Computed values

Hf2Zr2GeO10 [R-3m] | MACE-MPA-0 (machine-learned potential) | min. optical phonon freq. at Γ (imag. as negative): -121.7 1/cm
zinc mercury telluride (Zn2HgTe3) [Imm2, orthorhombic] | Stillinger-Weber (force field) | min. optical phonon freq. at Γ (imag. as negative): 54.13 1/cm
magnesium zinc cadmium sulfide (MgZn4CdS6) [C2, monoclinic] | MACE-MPA-0 (machine-learned potential) | min. optical phonon freq. at Γ (imag. as negative): 68.95 1/cm
SrScZnTaO6 [F-43m, cubic] | MACE-MPA-0 (machine-learned potential) | min. optical phonon freq. at Γ (imag. as negative): -326.2 1/cm
LiIrSc2 [Fm-3m] | r²SCAN | min. optical phonon freq. at Γ (imag. as negative): 149.0 1/cm
lead oxide (PbO) [P4/nmm, tetragonal], on the lattice of SnO | r2SCAN+rVV10 | min. optical phonon freq. at Γ (imag. as negative): 98.68 1/cm
barium zirconium tin oxide (Ba2ZrSnO6) [Fm-3m, cubic], at 5 GPa | GGA-PBE (remark: doubtful) | min. optical phonon freq. at Γ (imag. as negative): 11.33 1/cm
LiIrAl2 [Fm-3m], on the lattice of LiIrGa2 | MACE-MPA-0 (machine-learned potential) | min. optical phonon freq. at Γ (imag. as negative): 179.7 1/cm